Formula  System  Theory  Remark  Outward kinetic energy left to the Al once it has escaped (estimated after a recoil of 19.8 eV) [eV]
clean α-Al2O3(1-102) surface  recoil ejection of Al from the surface, kick along the outward normal to the Al atom, which has 5 Al-O bonds to the surface and lies 0.41 Å below the highest atom, 1.22 nm² cell at 0 K  r²SCAN molecular dynamics  not checked against measurements; it probably comes clear as an ion, and the cost of making it neutral is counted  0.34